the reaction H2O* → OH* + H* on Mo(110) precovered with 2.7 CH2CHCH2 per nm², 1.12 nm² cell | RPBE//rev-vdW-DF2 (remark: any barrier to entering the layer is left out) | energy of the transition state relative to the gas-phase reactant 0.31 eV